Compound, Symmetry, Theory, Remark, Formation energy per atom [eV/atom], experimental value
YPt2Ag3, Imm2, DFT-LDA, doubtful: it includes the strain energy of another functional's geometry, -0.44, -
Ag2LaAs2, P-3m1, DFT-LDA, -, -0.57, -
NbNi3, Pm-3n, hybrid DFT (HSE06), -, -0.18, "NbNi3 (δ): formation enthalpy = -130 kJ/mol, or -0.33 eV/atom"
SnP3, R-3m, DFT (PBEsol), -, -0.06, -
Nb6AlSn, Pm-3, DFT (PBEsol), -, -0.20, -
Li6YLuAs4, C2/m, PET-MAD-S 1.6+D3(BJ) (machine-learned potential), -, -1.19, -
MoPt2S6, C2/m, rVV10, -, -0.44, -
Sr2BaCd, P4mm, hybrid DFT (HSE06), -, -0.15, -